Simulation summary

* Y2Ru2Al (Immm, no. 71): DFT (r2SCAN) plasma frequency 3.45 eV, rms Fermi velocity 3.64 ×10⁵ m/s, resistivity times mean free path 17.3 ×10⁻¹⁶ Ω m², lowest plasma frequency 2.83 eV, highest plasma frequency 3.89 eV, resistivity times mean free path along best axis 13.6 ×10⁻¹⁶ Ω m²
* La4Au3In (Pmm2): DFT (r2SCAN) magnetisation 0.018 T, spin polarisation at Fermi level 6 %
* Li3Mg2TaO6 (C2/m, no. 12): hybrid DFT (HSE06) calculated band gap 5.97 eV
* NbAgZn2 (P4/mmm, no. 123): DFT (r2SCAN) plasma frequency 5.37 eV, rms Fermi velocity 7.09 ×10⁵ m/s, resistivity times mean free path 13.2 ×10⁻¹⁶ Ω m², lowest plasma frequency 4.29 eV, highest plasma frequency 5.83 eV, resistivity times mean free path along best axis 11.4 ×10⁻¹⁶ Ω m²
* La8Ru2Zn (C2/m, no. 12): DFT (r2SCAN) formation energy -0.18 eV/atom
* NaTlPuF6 (P-31c, no. 163): r2SCAN+U magnetisation 0.26 T
* La6CO5 (C2/m): DFT (r2SCAN) interband ε2 (0.5 eV) 16, interband ε2 (0.75 eV) 3.9, interband ε2 (1 eV) 1.5, interband ε2 (1.25 eV) 0.79, interband ε2 (1.5 eV) 0.47, interband ε2 (2 eV) 2.7
* CaAu2Ga (P63/mmc, no. 194): DFT (r2SCAN) states at Fermi level with spin-orbit coupling 0.37 per eV per atom